DFT results

GaIn4P3As2 (space group No. 44) | HSE06 | calculated lowest direct band-gap energy E_dir 0.989 eV
NdFe4Al8 (space group I4/mmm), neutral Al vacancy (14-fold site), 26-atom cell, from the pure elements | PBEsol | formation enthalpy 2.61 eV